DFT results

1. reaction Ru(acac)2(CO)2* + O* → Ru(CH3C(O)CHC(CH2)O)(acac)(CO)2* + OH* on Ru(0001), acac: acetylacetonate: rev-vdW-DF2 (remark: this method missed its lab check) activation energy relative to the separately adsorbed reactants 1.19 eV